First-principles data

PbHg4S3Te2 (I4/mmm) | MACE-MPA-0 (machine-learned potential) | energy of formation -0.09 eV/atom
trigonal La$_3$In$_2$Ga (P$\bar{3}$m1, No. 164) | DFT (PBEsol) | energy of formation -0.53 eV/atom
trigonal Re$_2$MoSe$_2$Te$_4$ (P3m1, No. 156) | rVV10 | energy of formation 0.05 eV/atom
monoclinic Y$_6$CSb$_2$S$_3$ (C2/m, No. 12) | vdW-DF-C09 (remark: doubtful: it includes the strain energy of another functional's geometry) | energy of formation -1.62 eV/atom
cubic CsAsCl$_6$ (F$\bar{4}$3m, No. 216) | HSE06 hybrid DFT | energy of formation -0.96 eV/atom
tetragonal FeRh$_4$Zn$_2$Sn (P4/mmm, No. 123) | r2SCAN meta-GGA | energy of formation -0.46 eV/atom
Hf4Fe3Co (P4/mmm) | DFT (PBEsol) | energy of formation -0.35 eV/atom
tetragonal Y$_5$CoLi$_4$ (P4/mmm, No. 123) | PET-OMat-S (machine-learned potential) | energy of formation 0.07 eV/atom
monoclinic Pb$_6$S$_5$ (C2/m, No. 12) | HSE06 hybrid DFT (remark: doubtful: it includes the strain energy of another functional's geometry) | energy of formation -0.39 eV/atom
ThCuNO (P4/nmm) | BEEF-vdW (remark: doubtful: it includes the strain energy of another functional's geometry) | energy of formation -1.56 eV/atom
La2FeIr4Ga3 (P-4m2) | HSE06 hybrid DFT (remark: not the ground state) | energy of formation -0.75 eV/atom
trigonal W$_2$PtCo$_2$Si$_4$ (P3m1, No. 156) | HSE06 hybrid DFT | energy of formation 0.00 eV/atom
rhombohedral Zr$_2$PtNiGe$_2$ (R3m, No. 160) | DFT (PBEsol) | energy of formation -0.92 eV/atom
Ni2AgCu3Al2 (R3m) | DFT-LDA (remark: doubtful: it includes the strain energy of another functional's geometry) | energy of formation -0.21 eV/atom
monoclinic CeP$_5$ (P2$_1$/m, No. 11) | DFT (PBEsol) | energy of formation -0.56 eV/atom
V5CoSi2 (P-4m2) | optB86b-vdW | energy of formation -0.49 eV/atom